DFT results

TlCr5Se8 (P-1) by GGA-PBEsol => calculated HOMO-LUMO gap 0.000 eV
C1 N1 Se2 Y4 (No. 10), substitutional B on the N site, 1 out of 4 by r²SCAN => a-axis length 6.496 Å, lattice parameter b 3.750 Å, length of lattice vector c 6.880 Å, mean dopant-site bond length (CN = 6) 2.579 Å, relative variation of the volume per atom 2.052 %
O2 Sr1 Zn1 (No. 63) by rigid-ion Morse (force field) => highest Γ-point phonon frequency of the simulation cell 749.4 1/cm
TaRhCoZn (I-4m2) by GGA-PBEsol => average volume per atom 13.4 Å³/atom
Na1 Nb3 O8 (No. 72), substitutional Ti on the Nb site (8-fold site), 1 out of 6 by LAK => total magnetization of the cell 0.989 μ_B, largest on-site spin moment 0.100 μ_B
Ga1 In7 Se5 Te3 (No. 156), neutral antisite Te on the In sublattice (site 2 of 7), 48-atom supercell by rVV10 => total magnetization of the cell 1 μ_B, largest on-site spin moment 0.251 μ_B
In2 S3 (No. 167), substitutional Fe on the In site, 1 out of 16 by r²SCAN+rVV10 => total magnetization of the cell 5 μ_B, largest on-site spin moment 3.865 μ_B
As4 Cd1 (No. 14), substitutional Pb on the As site (4-fold site), 1 out of 24 by PET-OMat-S (machine-learned potential) => ΔE_sub 0.49 eV
Cd2 Hg5 Te7 (No. 119), neutral missing Cd atom, 28-atom supercell by TM (remark: doubtful: the moment doesn't fit the electron count, so bands are partly filled on this k-mesh) => calculated HOMO-LUMO gap 0.000 eV
S2 Se4 Sn2 Ti1 (No. 164), substitutional Sc on the Ti site, 1 out of 4 by LDA (remark: doubtful: it includes the strain energy of another functional's geometry) => ΔE_sub -1.03 eV
Cr1 Mn1 O8 Sb2 (No. 65) by r²SCAN (remark: not the ground state) => average volume per atom 11.0 Å³/atom
Ni3 Si4(010) (No. 12), 9.0 Å slab by GGA-PBEsol => work function φ 4.96 eV